{"formula": "Y₃Fe₂Au", "sg": "P4/mmm, #123", "xc": "PBEsol", "remark": "doubtful: the cell's symmetry or starting geometry may have kept it from a lower structure", "volume [Å^3/atom]": 20.4}
{"formula": "KCuH₃", "sg": "P6₃/mmc, #194", "xc": "rVV10", "volume [Å^3/atom]": 12.8}